{"formula": "CHCHCHCC(ads) → CHCHCH(ads) + C2(ads) on Al-terminated theta-CuAl2(001)", "xc": "rev-vdW-DF2", "C-C distance in the transition state (breaking bond) [Å]": 2.44, "magnitude of the transition state's imaginary frequency (rigid slab) [cm-1]": 66, "net Bader charge on the adsorbate in the transition state [e]": -4.02, "zero-point correction to the forward barrier [eV]": -0.07}
{"formula": "elementary step CH2C* + * → CH2* + C* on Co(0001)", "xc": "rev-vdW-DF2", "C-C distance in the transition state (breaking bond) [Å]": 1.98, "magnitude of the transition state's imaginary frequency (rigid slab) [cm-1]": 451, "net Bader charge on the adsorbate in the transition state [e]": -0.87, "zero-point correction to the forward barrier [eV]": -0.10}
{"formula": "splitting of CH2CH* into CH2* and CH* on the NbSi2(10-12) surface with silicon as the outermost layer", "xc": "rev-vdW-DF2", "remark": "the barrier may be far too high, as the path may not begin at the reactant's lowest pose", "C-C distance in the transition state (breaking bond) [Å]": 2.01, "magnitude of the transition state's imaginary frequency (rigid slab) [cm-1]": 341, "net Bader charge on the adsorbate in the transition state [e]": -1.87, "zero-point correction to the forward barrier [eV]": -0.08}
{"formula": "surface reaction cyclo[C(CCH)CCCHCH](a) → CHCC(C)CHCHC(a) on the Ir(211) facet", "xc": "rev-vdW-DF2", "C-C distance in the transition state (breaking bond) [Å]": 1.90, "magnitude of the transition state's imaginary frequency (rigid slab) [cm-1]": 374, "net Bader charge on the adsorbate in the transition state [e]": -0.76, "zero-point correction to the forward barrier [eV]": -0.04}
{"formula": "the reaction star-C4* → CCC* + C* on Co/Si-terminated CoSi(100)", "case": "star-C4: three bare carbon atoms around a fourth", "xc": "rev-vdW-DF2", "C-C distance in the transition state (breaking bond) [Å]": 2.40, "magnitude of the transition state's imaginary frequency (rigid slab) [cm-1]": 260, "net Bader charge on the adsorbate in the transition state [e]": -3.76, "zero-point correction to the forward barrier [eV]": -0.07}
{"formula": "CCHCHCHC* fragmentation step giving CHCHC* + CHC* on an Ru(0001) slab", "xc": "rev-vdW-DF2", "C-C distance in the transition state (breaking bond) [Å]": 2.10, "magnitude of the transition state's imaginary frequency (rigid slab) [cm-1]": 403, "net Bader charge on the adsorbate in the transition state [e]": -1.22, "zero-point correction to the forward barrier [eV]": -0.12}
{"formula": "CCCCC* → CCC* + C2* on Al/Rh-terminated RhAl(110)", "xc": "rev-vdW-DF2", "C-C distance in the transition state (breaking bond) [Å]": 2.25, "magnitude of the transition state's imaginary frequency (rigid slab) [cm-1]": 278, "net Bader charge on the adsorbate in the transition state [e]": -2.89, "zero-point correction to the forward barrier [eV]": -0.06}
{"formula": "formation of C2* and adsorbed atomic carbon from CCC* on Al-terminated gamma-TiAl(110)", "xc": "rev-vdW-DF2", "remark": "the surface itself rearranges; a much lower path may exist", "C-C distance in the transition state (breaking bond) [Å]": 1.92, "magnitude of the transition state's imaginary frequency (rigid slab) [cm-1]": 325, "net Bader charge on the adsorbate in the transition state [e]": -4.10, "zero-point correction to the forward barrier [eV]": -0.06}
{"formula": "CC(O)CCO(ads) → 2 CCO(ads) on Mo(321)", "xc": "rev-vdW-DF2", "C-C distance in the transition state (breaking bond) [Å]": 1.94, "magnitude of the transition state's imaginary frequency (rigid slab) [cm-1]": 388, "net Bader charge on the adsorbate in the transition state [e]": -2.74, "zero-point correction to the forward barrier [eV]": -0.08}
{"formula": "CH2CCH* → CH2C* + CH* on N/Ti-terminated TiN(100)", "xc": "rev-vdW-DF2", "C-C distance in the transition state (breaking bond) [Å]": 2.05, "magnitude of the transition state's imaginary frequency (rigid slab) [cm-1]": 178, "net Bader charge on the adsorbate in the transition state [e]": -0.23, "zero-point correction to the forward barrier [eV]": 0.00}
{"formula": "the reaction CH3C(C)CH* → CH3CCH* + C* on Al/Co-terminated CoAl(110)", "xc": "rev-vdW-DF2", "C-C distance in the transition state (breaking bond) [Å]": 1.84, "magnitude of the transition state's imaginary frequency (rigid slab) [cm-1]": 371, "net Bader charge on the adsorbate in the transition state [e]": -2.36, "zero-point correction to the forward barrier [eV]": -0.03}
{"formula": "CF3C(O)2CHC(CF3)O* fragmentation step giving CHC(CF3)O* + CF3C(O)O* on an Rh(111) slab", "xc": "rev-vdW-DF2", "C-C distance in the transition state (breaking bond) [Å]": 1.98, "magnitude of the transition state's imaginary frequency (rigid slab) [cm-1]": 411, "net Bader charge on the adsorbate in the transition state [e]": -1.18, "zero-point correction to the forward barrier [eV]": -0.04}
{"formula": "splitting of CH2CN* into CH2* and CN* on the NiSi2(111) surface with silicon as the outermost layer", "xc": "rev-vdW-DF2", "C-C distance in the transition state (breaking bond) [Å]": 2.45, "magnitude of the transition state's imaginary frequency (rigid slab) [cm-1]": 102, "net Bader charge on the adsorbate in the transition state [e]": -2.09, "zero-point correction to the forward barrier [eV]": -0.07}
{"formula": "CHCHC(CHC)CHC* fragmentation step giving CCHCCHC* + C2H2* on an Ni(111) slab", "xc": "rev-vdW-DF2", "C-C distance in the transition state (breaking bond) [Å]": 1.97, "magnitude of the transition state's imaginary frequency (rigid slab) [cm-1]": 400, "net Bader charge on the adsorbate in the transition state [e]": -1.39, "zero-point correction to the forward barrier [eV]": -0.06}
{"formula": "decomposition of surface-bound C2H4 to 2 surface-bound CH2 fragments on aluminum/nickel-terminated NiAl(110)", "xc": "rev-vdW-DF2", "C-C distance in the transition state (breaking bond) [Å]": 2.22, "magnitude of the transition state's imaginary frequency (rigid slab) [cm-1]": 257, "net Bader charge on the adsorbate in the transition state [e]": -1.36, "zero-point correction to the forward barrier [eV]": -0.14}
{"formula": "CHCHCH* fragmentation step giving C2H2* + CH* on an Cu(111) slab", "xc": "rev-vdW-DF2", "C-C distance in the transition state (breaking bond) [Å]": 2.13, "magnitude of the transition state's imaginary frequency (rigid slab) [cm-1]": 301, "net Bader charge on the adsorbate in the transition state [e]": -0.91, "zero-point correction to the forward barrier [eV]": -0.08}